Simulation summary

r²SCAN run on tetragonal ordered ZnGe0.5Si0.5Sb2 in I-4 finished: mean electron effective mass = 0.14 electron masses
DFT-LDA run on rhombohedral InGa3P3Bi in R3m finished: density of states within about 0.2 eV of the Fermi level = 0.339 states/eV per atom
GGA-PBEsol run on rhombohedral Ti2Cu3Ga in R-3m (remark: without LO-TO splitting) finished: highest zone-center phonon frequency = 349 cm⁻¹
GGA-PBEsol run on tetragonal Fr5CuO2Se in P4/mmm finished: formation energy = -0.97 eV per atom
DFT-LDA run on cubic NbPtCu4 in F-43m, +1.6% biaxial strain in the (110) plane finished: density of states within about 0.2 eV of the Fermi level = 0.590 states/eV per atom, energy relative to the unstrained cell = 7.086 meV/atom, mean in-plane stress, positive in tension = 5.626 GPa
WC run on monoclinic RuAl7 in P2/m finished: density of states within about 0.2 eV of the Fermi level = 0.387 states/eV per atom
GGA-PBEsol run on tetragonal Si3GeSn2 in I-4m2, +1% biaxial strain in the (001) plane finished: energy relative to the unstrained cell = 1.636 meV/atom, mean in-plane stress, positive in tension = 1.091 GPa
HSE run on orthorhombic Ti2Ir2RhPt3 in Fmmm finished: bulk modulus = 293 GPa
HSE run on orthorhombic Li2Ge in Cmcm (remark: without LO-TO splitting) finished: highest zone-center phonon frequency = 414 cm⁻¹
r2SCAN+D4 run on trigonal Ga5AlP6 in P3m1 finished: volume = 20.1 Å³ per atom
GGA-PBEsol run on NaSe in Cmce (remark: doubtful) finished: mean electronic relative permittivity = 7.144, long-wavelength refractive index (mean over directions) = 2.673
r²SCAN run on monoclinic CaO2 in C2/c, +3% uniaxial strain along [010] finished: longest distance from O to its first shell of neighbours = 1.490 Å, mean transverse strain = -0.833 %
MACE-MPA-0 (machine-learned potential) run on TaNb3Ni2 in Amm2 finished: shear modulus (Hill average) = 35.41 GPa, Young's modulus (Hill average) = 100.2 GPa, highest zone-centre vibration of the computed cell = 193.9 cm⁻¹, Poisson's ratio (Hill average) = 0.414, longitudinal speed of sound in a polycrystal = 4.879 km/s, transverse speed of sound in a polycrystal = 1.867 km/s
r2SCAN+D3(BJ) run on Ca3ZnAl3Cd2 in P-62m finished: density of states within about 0.2 eV of the Fermi level = 0.370 states/eV per atom
r²SCAN run on tetragonal CaZnO2 in I41/amd finished: formation energy = -2.37 eV per atom
DFT-LDA run on Sn3Ge2Pb7 in Cm finished: density of states within about 0.4 eV of the Fermi level = 0.255 states/eV per atom
BLYP run on tetragonal CaYIr2 in P4/mmm (remark: doubtful) finished: mean Fermi velocity = 6.410 10⁵ m/s
r²SCAN run on AlIn3AsSb3 in Cm finished: volume = 31.8 Å³ per atom
vdW-DF-C09 run on trigonal Hf2PtS3Se3 in P3m1 finished: hole mass (harmonic mean over directions) = 0.269 m_e
r2SCAN+SOC run on rhombohedral NaAgBr6 in R-3 finished: volume = 29.4 Å³ per atom
HSE run on monoclinic InB3N4 in Pm finished: bulk modulus = 233 GPa
GGA-PBEsol run on orthorhombic TiS2 in Pca21 finished: formation energy = -1.22 eV per atom [observed: TiS2 (A (low-temperature solid), P-3m1): formation enthalpy = -407.1 kJ/mol (298 K)]
HSE run on hexagonal HfMoB4 in P6/mmm finished: calculated band gap = 0.00 eV
MACE-MPA-0+D3(BJ) (machine-learned potential) run on Ba4Hf3O10 in I4/mmm finished: shear modulus (Hill average) = 77.70 GPa, Young's modulus (Hill average) = 197.0 GPa, elastic constant C11 = 272.5 GPa, elastic constant C12 = 74.68 GPa, elastic constant C13 = 80.57 GPa, elastic constant C33 = 254.3 GPa